1. RbPbI2Br (space group P4/mmm), at 4 GPa: PBEsol lowest optical phonon at the zone centre (negative if imaginary) -32.58 cm⁻¹